{"compound": "MgZnO2", "space_group": "R-3m", "system": "N substituting for O, under +2.4% of biaxial strain in the (0001) plane ({111} on the underlying cubic axes), 1 in 14", "method": "PBEsol", "substitution energy E_sub [eV]": 5.0}
{"compound": "delta-Al3Ni2(0001) surface", "space_group": "No. 164", "system": "4.9 Å thick film", "method": "LDA", "remark": "doubtful: it includes the strain energy of another functional's geometry", "surface energy per unit area [J m-2]": 1.9}
{"compound": "Bi3SbTe6", "space_group": "No. 8", "system": "V_Bi^{0} (site 1 of 3), vs. pure elements, 30 atoms/cell", "method": "optB88-vdW", "remark": "doubtful: it includes the strain energy of another functional's geometry", "defect formation energy [eV]": 2.4}
{"compound": "A-type Ce2O3(0001) surface", "system": "11.9 Å thick film", "method": "PBEsol", "DOS spin polarization near E_F [%]": 97.65, "largest local spin magnetic moment μ_spin [μ_B]": 0.913}